DFT results

Compound & Symmetry & System & Method & Theoretical energy gap of the cell's light-absorbing material [eV] \\
\hline
InSiTe3 & R-3 & light: sun, lifetime: 1, gap: HSE06, bands: semilocal & HSE06, with r2SCAN's spin-orbit correction & 1.15 \\